Computed values

Within r2SCAN+D3(BJ), Cu$_{2}$Se$_{3}$ (space group R$\bar{3}$m, No. 166) is found to have a theoretical density of 6.967 g/cm3, a mean nearest-neighbor separation of 2.466 angstrom, an a of 3.631 angstrom, a c of 22.80 angstrom and a mean first-shell distance at the Se site of 2.509 angstrom.
Within r2SCAN meta-GGA, NbWMo (space group P3m1, No. 156) (under 16 GPa) is found to have a theoretical density of 13.29 g/cm3, a mean nearest-neighbor separation of 2.714 angstrom and a min. NN distance for W of 2.714 angstrom.
La$_{2}$Ni$_{4}$ZnAl$_{3}$ (space group P$\bar{4}$m2, No. 115) was studied in r2SCAN meta-GGA, where its theoretical density equals 6.250 g/cm3, its mean nearest-neighbor separation equals 2.586 angstrom, its a equals 4.231 angstrom, its c equals 9.780 angstrom and its mean first-shell distance at the Al site equals 2.429 angstrom.
VWRh$_{10}$ (space group Imm2, No. 44) was studied in DFT (PBEsol), where its theoretical density equals 12.89 g/cm3, its mean nearest-neighbor separation equals 2.643 angstrom, its a equals 8.100 angstrom, its lattice parameter b equals 8.591 angstrom, its c equals 4.678 angstrom and its W-site bond length averaged over the 12 nearest neighbours equals 2.685 angstrom.